Simulation summary

Compound  Space group  System  Functional  Remark  Result
Nb  -  (001) film, about 14 Å thick, with Ta for the outermost Nb  rMS-RPBEl  -  density of states within about 0.2 eV of the Fermi energy 1.105 states/eV per atom
Cu1 Pt2 Sc4 Zn1  -  (11-20)-cut slab, about 9 Å thick ({110} on the underlying cubic axes), with Ni for the outermost Cu  HSE  -  density of states within about 0.2 eV of the Fermi energy 0.595 states/eV per atom
vanadium sesquisulfide(10-11) slab  R-3c, #167  9.3 Å film  r²SCAN  -  density of states within about 0.2 eV of the Fermi energy 0.666 states/eV per atom
CaLa  P4/nmm  (110) surface, 10.5 Å film  r²SCAN  doubtful  density of states within about 0.2 eV of the Fermi energy 1.369 states/eV per atom
Ni3 V1  Pmmn, #59  -  HSE  -  density of states within about 0.2 eV of the Fermi energy 0.479 states/eV per atom
CaPt2GaSn  P4/nmm  -  v2-sregTM  -  density of states within about 0.2 eV of the Fermi energy 0.559 states/eV per atom
Bi2 Hg1 Sn2(100) slab  P-1, #2  4.4 Å film  GGA-PBEsol  doubtful  density of states within about 0.2 eV of the Fermi energy 0.609 states/eV per atom
Pu1 Ru2 Si2(100) slab  I4/mmm, #139  6.1 Å film  DFT-LDA  -  density of states within about 0.2 eV of the Fermi energy 2.429 states/eV per atom; spin polarization near the Fermi level 77.39 %
Co2 Pt1  -  (001)-cut slab, about 11 Å thick, with Rh for the outermost Co  mBEEF  doubtful  density of states within about 0.2 eV of the Fermi energy 0.979 states/eV per atom; spin polarization near the Fermi level -57.34 %
Al1 In6 Mg5(001) slab  Immm, #71  13.6 Å film  GGA-PBEsol  -  density of states within about 0.2 eV of the Fermi energy 0.422 states/eV per atom
Ba2 O1(100) slab  P4/nmm, #129  5.1 Å film  r²SCAN  -  density of states within about 0.2 eV of the Fermi energy 1.087 states/eV per atom
Ag1 Ca2 Y1(110) slab  P4mm, #99  10.3 Å film  r2SCAN+SOC  -  density of states within about 0.2 eV of the Fermi energy 1.063 states/eV per atom
NbPdSi  Pnma  (010) surface, 5.6 Å film  GGA-PBEsol  -  density of states within about 0.2 eV of the Fermi energy 0.781 states/eV per atom
Cu4 Pd1 Pt5(110) slab  P4/mmm, #123  3.9 Å film  HSE  doubtful  density of states within about 0.2 eV of the Fermi energy 0.712 states/eV per atom
Ti5Rh4Pt  P4/mmm  -  OFR2  -  density of states within about 0.2 eV of the Fermi energy 1.121 states/eV per atom
BaAg2AlSe4  I222  -  PBEsol+D3(BJ)  -  density of states within about 0.2 eV of the Fermi energy 0.367 states/eV per atom